DFT results

Calculations on Ta on Hf's site in HfO2 [Pca21] (net spin 1 μB at charge -2 and 0 μB at charge -3, in a metastable form at charge -3) with HISS (remark: one charge is never the lowest (negative U); a lower electronic state was found; such values missed their lab check) yield a free-to-bound emission linewidth at 0 K (hole capture in charge state -3) of 0.39 eV.